Computed values

compound; system; theory; remark; kinematic minimum of the He ion energy for producing the threshold recoil [eV]; kinematic minimum of the Ne ion energy for producing the threshold recoil [eV]; kinematic minimum of the Ar ion energy for producing the threshold recoil [eV]; kinematic minimum of the Kr ion energy for producing the threshold recoil [eV]; kinematic minimum of the Xe ion energy for producing the threshold recoil [eV]; minimum electron kinetic energy needed to reach the recoil threshold [keV]
(100)-oriented molybdenum with 2.5 × 10¹⁴ sulfur atoms/cm² added to its bare surface; recoil ejection of Mo from the surface, Mo kicked along the outward surface normal, bonded to the surface by 9 Mo-Mo and 1 Mo-S bonds, 0.98 Å beneath the topmost atom, 0.79 nm² supercell, T = 0 K; r2SCAN molecular dynamics; "this method missed its lab check on differences between elements' cohesive energies; from the kinematics of one elastic head-on hit from behind, so not a sputtering threshold"; 44.6; 11.9; 8.27; 6.89; 7.03; 243